DFT results

| Formula | Space group | Theory | Remark | E − E(Ibam) [meV atom⁻¹] |
|---|---|---|---|---|
| CTe2 | P-3m1 | MS-PBEl | doubtful: it includes the strain energy of another functional's geometry | 141.3 |